Calculated properties

Q: What does LAK on r2SCAN geometries give for an O atom (bonded to 2 In, 1 Ga and 1 Zn; 2.70 Å from the defect) at interstitial H (charge -1; as H on metal; nearest metals Ga at 1.7 Å, Zn at 1.8 Å, Ga at 2.5 Å, In at 2.9 Å and In at 3.2 Å) in non-crystalline InGaZnO₄ formed by cooling at 3 kelvin per picosecond (remark: such values missed their lab check; a learned potential made the glass; usually not the lowest form at this charge)?
A: The ¹⁷O QCC (C_Q) is 1.68 MHz.

Q: What does HSE06 on r2SCAN geometries give for an O atom (bonded to 1 Ga and 3 Zn; 3.97 Å from the defect) at an O vacancy (charge +2; the missing O was bonded to 4 Zn; nearest metals Zn at 2.2 Å, Zn at 2.6 Å, Zn at 3.0 Å, Ga at 3.1 Å and Zn at 3.2 Å) in a-Ga-Zn-O (cation ratio Ga:Zn = 1:2) (remark: such values missed their lab check; a learned potential made the glass)?
A: The ¹⁷O QCC (C_Q) is -2.22 MHz.

Task: estimate the LAK on r2SCAN geometries result for an O atom (bonded to 1 In and 3 Zn; 3.55 Å from the defect) at interstitial H (charge +1; as a hydroxyl; nearest metals Zn at 2.4 Å, Zn at 2.4 Å, Zn at 2.5 Å, Zn at 2.7 Å and Zn at 2.8 Å) in amorphous multicomponent oxide with In, Ga and Zn cations in a mole ratio of 1:1:4 (remark: such values missed their lab check; a learned potential made the glass).
Answer: ¹⁷O QCC (C_Q) -1.96 MHz

Q: What does LAK on r2SCAN geometries give for an O atom (bonded to 3 In; 2.91 Å from the defect) at an O vacancy (charge +2; the missing O was bonded to 2 In and 1 Ga; nearest metals In at 2.2 Å, Ga at 2.3 Å, In at 2.6 Å, In at 3.0 Å and Ga at 3.4 Å) in amorphous In-Ga-Zn oxide (In:Ga:Zn = 3:2:1) (remark: such values missed their lab check; a learned potential made the glass)?
A: The ¹⁷O QCC (C_Q) is 4.19 MHz.

Q: What does r2SCAN give for an O atom (bonded to 3 In; 2.70 Å from the defect) at an O vacancy (charge 0; the missing O was bonded to 3 In and 1 Zn; nearest metals In at 1.7 Å, Zn at 1.8 Å, In at 2.2 Å, In at 3.0 Å and In at 3.3 Å) in a-In-Zn-O (cation ratio In:Zn = 2:1) (remark: such values missed their lab check; a learned potential made the glass; it may ionize in a larger cell)?
A: The ¹⁷O QCC (C_Q) is -3.38 MHz and the asymmetry parameter of the nuclear quadrupole interaction is 0.47.

Q: What does LAK on r2SCAN geometries give for an O atom (bonded to 2 In and 1 Ga; 3.27 Å from the defect) at an O vacancy holding one H (charge +1; as H on metal; the missing O was bonded to 3 In and 1 Ga; nearest metals In at 2.2 Å, In at 2.3 Å, Zn at 2.8 Å, In at 2.8 Å and Ga at 3.3 Å) in amorphous multicomponent oxide with In, Ga and Zn cations in a mole ratio of 4:1:1 (remark: such values missed their lab check; a learned potential made the glass; the sign means little, as η is near 1)?
A: The ¹⁷O QCC (C_Q) is 2.64 MHz.

Q: What does LAK on r2SCAN geometries give for an O atom (neighbours Ga at 1.82 Å (which has 4 O), Zn at 1.90 Å (4 O), In at 2.16 Å (5 O); 2.71 Å from the defect) at interstitial H (charge -1; as H on metal; nearest metals Zn at 1.7 Å, Zn at 1.7 Å, Ga at 2.8 Å, Zn at 3.0 Å and In at 3.1 Å) in amorphous multicomponent oxide with In, Ga and Zn cations in a mole ratio of 5:1:6 (remark: such values missed their lab check; a learned potential made the glass; usually not the lowest form at this charge)?
A: The ¹⁷O QCC (C_Q) is -4.54 MHz and the asymmetry parameter of the nuclear quadrupole interaction is 0.81.

Task: estimate the HSE06 on r2SCAN geometries result for an O atom (bonded to 3 In and 1 Ga at 1.89 to 2.33 Å) in a-In-Ga-O (cation ratio In:Ga = 3:1) (defect-free, quenched sample 3) (remark: such values missed their lab check; a learned potential made the glass).
Answer: ¹⁷O QCC (C_Q) 2.34 MHz

Q: What does r2SCAN give for an O atom (bonded to 2 In and 2 Zn at 1.94 to 2.12 Å) in amorphous multicomponent oxide with In, Ga and Zn cations in a mole ratio of 2:1:1 (defect-free, quenched sample 4) (remark: such values missed their lab check; a learned potential made the glass)?
A: The ¹⁷O QCC (C_Q) is -2.64 MHz and the asymmetry parameter of the nuclear quadrupole interaction is 0.25.

Task: estimate the HSE06 on r2SCAN geometries result for an O atom (bonded to 4 Zn; 3.73 Å from the defect) at interstitial H (charge -1; as H on metal; nearest metals Zn at 1.7 Å, Zn at 1.7 Å, Zn at 2.5 Å, Zn at 2.7 Å and Zn at 2.8 Å) in a-In-Zn-O (cation ratio In:Zn = 1:3) (remark: such values missed their lab check; a learned potential made the glass; usually not the lowest form at this charge).
Answer: ¹⁷O QCC (C_Q) 1.54 MHz

Task: estimate the HSE06 on r2SCAN geometries result for an O atom (bonded to 3 In; to 4 In without the defect; 2.65 Å from the defect) at an O vacancy (charge +2; the missing O was bonded to 3 In; nearest metals In at 2.4 Å, In at 2.6 Å, In at 2.9 Å, In at 2.9 Å and Zn at 3.2 Å) in amorphous multicomponent oxide with In, Ga and Zn cations in a mole ratio of 10:1:1 (remark: such values missed their lab check; a learned potential made the glass).
Answer: ¹⁷O QCC (C_Q) 5.37 MHz

Q: What does HSE06 on r2SCAN geometries give for an O atom (bonded to 2 In and 1 Ga; to 2 In and 2 Ga without the defect; 3.34 Å from the defect) at an O vacancy (charge +2; the missing O was bonded to 1 In, 2 Ga and 1 Zn; nearest metals Ga at 2.4 Å, Zn at 2.5 Å, In at 2.5 Å, Ga at 2.8 Å and Ga at 3.6 Å) in amorphous multicomponent oxide with In, Ga and Zn cations in a mole ratio of 1:2:1 (remark: such values missed their lab check; a learned potential made the glass)?
A: The ¹⁷O QCC (C_Q) is -1.93 MHz.

Q: What does LAK on r2SCAN geometries give for an O atom (bonded to 3 In and 1 Zn; 2.88 Å from the defect) at interstitial H (charge -1; as H on metal; nearest metals In at 1.7 Å, In at 3.1 Å, In at 3.3 Å, Ga at 3.6 Å and Zn at 3.7 Å) in amorphous multicomponent oxide with In, Ga and Zn cations in a mole ratio of 3:1:2 (remark: such values missed their lab check; a learned potential made the glass; usually not the lowest form at this charge; the sign means little, as η is near 1)?
A: The ¹⁷O QCC (C_Q) is -1.88 MHz.

Q: What does HSE06 on r2SCAN geometries give for an O atom (bonded to 2 Ga and 2 Zn; 3.97 Å from the defect) at interstitial H (charge +1; as a hydroxyl; nearest metals Ga at 2.4 Å, In at 2.4 Å, Zn at 2.5 Å, Ga at 2.6 Å and Ga at 2.9 Å) in amorphous multicomponent oxide with In, Ga and Zn cations in a mole ratio of 2:3:1 (remark: such values missed their lab check; a learned potential made the glass)?
A: The ¹⁷O QCC (C_Q) is 3.80 MHz.

Q: What does r2SCAN give for an O atom (bonded to 1 In and 2 Ga; 3.73 Å from the defect) at an O vacancy (charge 0; the missing O was bonded to 2 In and 2 Ga; nearest metals Ga at 1.8 Å, In at 1.8 Å, Ga at 2.2 Å, In at 2.8 Å and Ga at 3.5 Å) in a-In-Ga-O (cation ratio In:Ga = 1:2) (remark: such values missed their lab check; a learned potential made the glass; includes a lasting rearrangement of the glass)?
A: The ¹⁷O QCC (C_Q) is 5.60 MHz and the asymmetry parameter of the nuclear quadrupole interaction is 0.60.

Q: What does HSE06 on r2SCAN geometries give for an O atom (bonded to 3 In and 1 Ga; 2.70 Å from the defect) at an O vacancy (charge 0; the missing O was bonded to 3 In and 1 Ga; nearest metals Ga at 1.7 Å, In at 2.0 Å, In at 2.5 Å, In at 2.7 Å and In at 3.2 Å) in a-In-Ga-O (cation ratio In:Ga = 1:1) (remark: such values missed their lab check; a learned potential made the glass; it may ionize in a larger cell; the sign means little, as η is near 1)?
A: The ¹⁷O QCC (C_Q) is 2.09 MHz.

Q: What does r2SCAN give for an O atom (bonded to 2 In and 2 Zn at 2.01 to 2.18 Å) in amorphous In-Zn oxide (In:Zn = 1:1) (defect-free, quenched sample 3) (remark: such values missed their lab check; a learned potential made the glass)?
A: The ¹⁷O QCC (C_Q) is 2.67 MHz and the asymmetry parameter of the nuclear quadrupole interaction is 0.53.

Task: estimate the LAK on r2SCAN geometries result for an O atom (bonded to 1 Ga and 2 Zn; 2.93 Å from the defect) at interstitial H (charge -1; as a hydroxyl; nearest metals Ga at 2.4 Å, Zn at 2.5 Å, Zn at 2.5 Å, Zn at 2.6 Å and Zn at 3.0 Å) in a-Ga-Zn-O (cation ratio Ga:Zn = 1:5) (remark: such values missed their lab check; a learned potential made the glass; it may ionize in a larger cell; metals trap two of the electrons, and in HSE06 such forms are almost never as stable as charge +1; includes a lasting rearrangement of the glass).
Answer: ¹⁷O QCC (C_Q) 3.59 MHz

Task: estimate the r2SCAN result for an O atom (bonded to 2 In, 1 Ga and 1 Zn; 2.94 Å from the defect) at an O vacancy holding one H (charge +1; as H on metal; the missing O was bonded to 2 In and 2 Zn; nearest metals Zn at 1.8 Å, In at 2.2 Å, Zn at 2.6 Å, In at 3.1 Å and Ga at 3.1 Å) in amorphous multicomponent oxide with In, Ga and Zn cations in a mole ratio of 3:1:1 (remark: such values missed their lab check; a learned potential made the glass).
Answer: ¹⁷O QCC (C_Q) 1.78 MHz and asymmetry parameter of the nuclear quadrupole interaction 0.74

Q: What does LAK on r2SCAN geometries give for an O atom (bonded to 2 In and 2 Zn; 3.30 Å from the defect) at interstitial H (charge -1; as H on metal; nearest metals Zn at 1.6 Å, In at 1.9 Å, Zn at 2.7 Å, Zn at 2.8 Å and Zn at 2.8 Å) in a-In-Zn-O (cation ratio In:Zn = 1:2) (remark: such values missed their lab check; a learned potential made the glass; the structure isn't a minimum in HSE06; usually not the lowest form at this charge)?
A: The ¹⁷O QCC (C_Q) is 2.68 MHz.

Task: estimate the LAK on r2SCAN geometries result for an O atom (bonded to 1 In and 3 Zn at 1.91 to 2.12 Å) in amorphous multicomponent oxide with In, Ga and Zn cations in a mole ratio of 5:1:3 (defect-free, quenched sample 1) (remark: such values missed their lab check; a learned potential made the glass).
Answer: ¹⁷O QCC (C_Q) 2.00 MHz

Q: What does HSE06 on r2SCAN geometries give for an O atom (bonded to 1 In, 1 Ga and 1 Zn; 2.71 Å from the defect) at an O vacancy holding two H (charge 0; as two H on metals; the missing O was bonded to 3 In and 1 Zn; nearest metals Zn at 2.1 Å, In at 2.2 Å, In at 2.3 Å, In at 2.5 Å and Zn at 3.1 Å) in amorphous multicomponent oxide with In, Ga and Zn cations in a mole ratio of 4:2:3 (remark: such values missed their lab check; a learned potential made the glass; the sign means little, as η is near 1)?
A: The ¹⁷O QCC (C_Q) is 4.86 MHz.

Q: What does LAK on r2SCAN geometries give for an O atom (bonded to 3 In and 1 Ga at 1.93 to 2.35 Å) in amorphous multicomponent oxide with In, Ga and Zn cations in a mole ratio of 2:2:1 (defect-free, quenched sample 8) (remark: such values missed their lab check; a learned potential made the glass)?
A: The ¹⁷O QCC (C_Q) is 2.57 MHz.

Task: estimate the r2SCAN result for an O atom (bonded to 3 In; 3.23 Å from the defect) at an O vacancy holding one H (charge +1; as H on metal; the missing O was bonded to 2 In, 1 Ga and 1 Zn; nearest metals Zn at 1.9 Å, In at 2.2 Å, Ga at 2.4 Å, In at 2.6 Å and Zn at 3.1 Å) in amorphous multicomponent oxide with In, Ga and Zn cations in a mole ratio of 2:1:2 (remark: such values missed their lab check; a learned potential made the glass).
Answer: ¹⁷O QCC (C_Q) 5.12 MHz and asymmetry parameter of the nuclear quadrupole interaction 0.21

Task: estimate the HSE06 on r2SCAN geometries result for an O atom (bonded to 1 Ga and 2 Zn; 3.56 Å from the defect) at an O vacancy holding one H (charge -1; as H on metal; the missing O was bonded to 1 In and 2 Ga; nearest metals Ga at 1.5 Å, Ga at 1.7 Å, In at 2.7 Å, Zn at 3.1 Å and In at 3.5 Å) in amorphous multicomponent oxide with In, Ga and Zn cations in a mole ratio of 1:3:2 (remark: such values missed their lab check; a learned potential made the glass; metals trap two of the electrons, and in HSE06 such forms are almost never as stable as charge +1).
Answer: ¹⁷O QCC (C_Q) 4.65 MHz

Task: estimate the HSE06 on r2SCAN geometries result for an O atom (bonded to 3 In and 1 Ga; 3.27 Å from the defect) at interstitial H (charge -1; as H on metal; nearest metals In at 1.8 Å, In at 2.2 Å, Ga at 2.3 Å, In at 2.6 Å and Ga at 3.5 Å) in a-In-Ga-O (cation ratio In:Ga = 2:1) (remark: such values missed their lab check; a learned potential made the glass; usually not the lowest form at this charge).
Answer: ¹⁷O QCC (C_Q) 2.40 MHz

Task: estimate the HSE06 on r2SCAN geometries result for an O atom (bonded to 1 Ga and 2 Zn; 2.80 Å from the defect) at an O vacancy holding one H (charge +1; as H on metal; the missing O was bonded to 2 Ga and 2 Zn; nearest metals Zn at 1.6 Å, Zn at 1.9 Å, Ga at 3.1 Å, Zn at 3.1 Å and Ga at 3.2 Å) in a-Ga-Zn-O (cation ratio Ga:Zn = 1:1) (remark: such values missed their lab check; a learned potential made the glass; includes a lasting rearrangement of the glass).
Answer: ¹⁷O QCC (C_Q) 5.87 MHz

Task: estimate the LAK on r2SCAN geometries result for an O atom (bonded to 4 Zn at 1.92 to 2.03 Å) in amorphous multicomponent oxide with In, Ga and Zn cations in a mole ratio of 1:3:6 (defect-free, quenched sample 2) (remark: such values missed their lab check; a learned potential made the glass).
Answer: ¹⁷O QCC (C_Q) 1.54 MHz

Task: estimate the r2SCAN result for an O atom (of a hydroxyl; neighbours Zn at 1.89 Å (which has 4 O), Zn at 1.94 Å (4 O), In at 2.29 Å (6 O); H at 1.002 Å; 1.0 Å from the defect) at interstitial H (charge -1; as a hydroxyl; nearest metals Zn at 2.6 Å, Zn at 2.6 Å, Ga at 2.6 Å, Ga at 2.6 Å and In at 2.9 Å) in amorphous multicomponent oxide with In, Ga and Zn cations in a mole ratio of 1:1:2 (remark: such values missed their lab check; a learned potential made the glass; metals trap two of the electrons, and in HSE06 such forms are almost never as stable as charge +1; includes a lasting rearrangement of the glass).
Answer: ¹⁷O QCC (C_Q) -4.46 MHz and asymmetry parameter of the nuclear quadrupole interaction 0.41

Task: estimate the r2SCAN result for an O atom (bonded to 4 In at 2.10 to 2.29 Å) in amorphous In2O3 (defect-free, quenched sample 2) (remark: such values missed their lab check; a learned potential made the glass; the sign means little, as η is near 1).
Answer: ¹⁷O QCC (C_Q) 2.07 MHz and asymmetry parameter of the nuclear quadrupole interaction 0.90